DFT results

- amorphous In-Ga-Zn oxide (In:Ga:Zn = 3:2:1), O atom (bonded to 2 In and 2 Zn; to 3 In and 2 Zn without the defect; 3.05 Å from the defect) at an O vacancy (charge +2; the missing O was bonded to 3 In and 1 Zn; nearest metals In at 2.3 Å, In at 2.3 Å, Zn at 2.5 Å, In at 2.5 Å and Ga at 3.4 Å): HSE06 on r²SCAN geometries (remark: such values missed their lab check; a learned potential made the glass; includes a lasting rearrangement of the glass) ¹⁷O NMR quadrupolar coupling parameter C_Q -4.05 MHz
- amorphous In-Zn-O with In:Zn = 1:2, O atom (bonded to 2 In and 2 Zn; 2.95 Å from the defect) at an O vacancy (charge +2; the missing O was bonded to 2 In and 2 Zn; nearest metals Zn at 2.2 Å, In at 2.5 Å, Zn at 2.6 Å, In at 2.6 Å and Zn at 3.3 Å): LAK on r²SCAN geometries (remark: such values missed their lab check; a learned potential made the glass) ¹⁷O NMR quadrupolar coupling parameter C_Q -2.33 MHz
- amorphous In-Zn oxide (In:Zn = 1:3), O atom (bonded to 1 In and 3 Zn; to 1 In and 2 Zn without the defect; 2.85 Å from the defect) at an O vacancy (charge +2; the missing O was bonded to 4 Zn; nearest metals Zn at 2.2 Å, Zn at 2.4 Å, Zn at 2.5 Å, Zn at 2.8 Å and Zn at 3.5 Å): r2SCAN (remark: such values missed their lab check; a learned potential made the glass) ¹⁷O NMR quadrupolar coupling parameter C_Q 4.54 MHz, electric field gradient asymmetry parameter 0.10
- a-In–Ga–Zn–O with cation ratio In:Ga:Zn = 2:3:1, O atom (bonded to 2 In and 1 Ga at 1.84 to 2.10 Å), no defects, quench #6: r²SCAN with semicore states (remark: such values missed their lab check; a learned potential made the glass) ¹⁷O NMR quadrupolar coupling parameter C_Q 5.18 MHz
- amorphous In-Ga oxide (In:Ga = 1:2), O atom (bonded to 3 Ga; to 1 In and 2 Ga without the defect; 2.58 Å from the defect) at an O vacancy (charge +2; the missing O was bonded to 1 In and 2 Ga; nearest metals Ga at 2.1 Å, Ga at 2.4 Å, Ga at 2.8 Å, In at 3.2 Å and Ga at 3.4 Å): HSE06 on r²SCAN geometries (remark: such values missed their lab check; a learned potential made the glass; includes a lasting rearrangement of the glass) ¹⁷O NMR quadrupolar coupling parameter C_Q 6.49 MHz
- a-In–Ga–Zn–O with cation ratio In:Ga:Zn = 1:4:1, O atom (bonded to 2 Ga and 1 Zn; 2.85 Å from the defect) at an O vacancy holding one H (charge -1; as H on metal; the missing O was bonded to 1 In and 2 Ga; nearest metals In at 1.7 Å, Ga at 1.9 Å, Ga at 1.9 Å, Ga at 3.2 Å and Ga at 3.6 Å): LAK on r²SCAN geometries (remark: such values missed their lab check; a learned potential made the glass; metals trap two of the electrons, and in HSE06 such forms are almost never as stable as charge +1; the sign means little, as η is near 1) ¹⁷O NMR quadrupolar coupling parameter C_Q 4.61 MHz
- amorphous InGaZnO4 (cooled at 3 K/ps), O atom (bonded to 2 In and 2 Ga; 2.99 Å from the defect) at interstitial H (charge -1; as H on metal; nearest metals In at 1.8 Å, Zn at 2.5 Å, Ga at 2.9 Å, In at 3.1 Å and Ga at 3.1 Å): HSE06 on r²SCAN geometries (remark: such values missed their lab check; a learned potential made the glass; usually not the lowest form at this charge; includes a lasting rearrangement of the glass) ¹⁷O NMR quadrupolar coupling parameter C_Q 3.53 MHz
- amorphous Ga-Zn-O with Ga:Zn = 5:1, O atom (bonded to 2 Ga and 1 Zn; 3.53 Å from the defect) at interstitial H (charge -1; as H on metal; nearest metals Ga at 1.6 Å, Ga at 2.3 Å, Ga at 2.8 Å, Ga at 2.9 Å and Zn at 3.0 Å): HSE06 on r²SCAN geometries (remark: such values missed their lab check; a learned potential made the glass; usually not the lowest form at this charge) ¹⁷O NMR quadrupolar coupling parameter C_Q 5.84 MHz
- amorphous In-Ga-O with In:Ga = 1:1, O atom (bonded to 3 Ga at 1.89 to 2.01 Å), no defects, quench #5: LAK on r²SCAN geometries (remark: such values missed their lab check; a learned potential made the glass) ¹⁷O NMR quadrupolar coupling parameter C_Q 4.30 MHz
- a-In–Ga–Zn–O with cation ratio In:Ga:Zn = 3:1:1, O atom (bonded to 3 In and 1 Zn; 3.87 Å from the defect) at an O vacancy (charge 0; the missing O was bonded to 2 In and 2 Zn; nearest metals In at 1.6 Å, In at 1.8 Å, Zn at 2.3 Å, Zn at 2.5 Å and Zn at 3.2 Å): HSE06 on r²SCAN geometries (remark: such values missed their lab check; a learned potential made the glass; includes a lasting rearrangement of the glass) ¹⁷O NMR quadrupolar coupling parameter C_Q 1.94 MHz
- amorphous In-Zn-O with In:Zn = 2:1, O atom (bonded to 3 In at 2.05 to 2.12 Å), no defects, quench #3: LAK on r²SCAN geometries (remark: such values missed their lab check; a learned potential made the glass) ¹⁷O NMR quadrupolar coupling parameter C_Q 3.47 MHz
- amorphous In-Zn-O with In:Zn = 1:5, O atom (bonded to 1 In and 3 Zn; 3.14 Å from the defect) at an O vacancy (charge 0; the missing O was bonded to 1 In and 3 Zn; nearest metals Zn at 1.7 Å, In at 1.8 Å, Zn at 2.1 Å, Zn at 2.2 Å and Zn at 3.2 Å): HSE06 on r²SCAN geometries (remark: such values missed their lab check; a learned potential made the glass; includes a lasting rearrangement of the glass) ¹⁷O NMR quadrupolar coupling parameter C_Q 3.50 MHz
- amorphous In-Zn-O with In:Zn = 5:1, O atom (bonded to 3 In and 1 Zn; 3.47 Å from the defect) at two interstitial H from a split H2 (charge 0; as one H on metal and a hydroxyl; the metals nearest to either H are In at 1.8 Å, Zn at 2.3 Å, Zn at 2.4 Å, In at 2.8 Å and In at 2.8 Å): HSE06 on r²SCAN geometries (remark: such values missed their lab check; a learned potential made the glass; the sign means little, as η is near 1) ¹⁷O NMR quadrupolar coupling parameter C_Q 1.48 MHz
- Ga<sub>2</sub>O<sub>3</sub> in the amorphous phase, O atom (bonded to 3 Ga; 3.33 Å from the defect) (the lower in coupling of 2 such) at an O vacancy (charge +2; the missing O was bonded to 3 Ga; nearest metals Ga at 1.7 Å, Ga at 2.0 Å, Ga at 2.8 Å, Ga at 3.3 Å and Ga at 3.3 Å): LAK on r²SCAN geometries (remark: such values missed their lab check; a learned potential made the glass; includes a lasting rearrangement of the glass) ¹⁷O NMR quadrupolar coupling parameter C_Q 6.28 MHz
- amorphous In-Ga-O with In:Ga = 1:5, O atom (bonded to 3 Ga; 2.51 Å from the defect) at an O vacancy holding two H (charge 0; as two H on metals; the missing O was bonded to 1 In and 2 Ga; nearest metals Ga at 1.6 Å, Ga at 2.1 Å, In at 2.4 Å, Ga at 3.2 Å and Ga at 3.6 Å): LAK on r²SCAN geometries (remark: such values missed their lab check; a learned potential made the glass) ¹⁷O NMR quadrupolar coupling parameter C_Q 3.82 MHz
- a-In–Ga–Zn–O with cation ratio In:Ga:Zn = 2:1:3, O atom (bonded to 1 In, 1 Ga and 2 Zn; 2.89 Å from the defect) at an O vacancy holding one H (charge +1; as H on metal; the missing O was bonded to 3 In and 1 Zn; nearest metals In at 2.0 Å, Zn at 2.3 Å, In at 2.4 Å, In at 2.5 Å and Zn at 2.8 Å): LAK on r²SCAN geometries (remark: such values missed their lab check; a learned potential made the glass) ¹⁷O NMR quadrupolar coupling parameter C_Q -2.23 MHz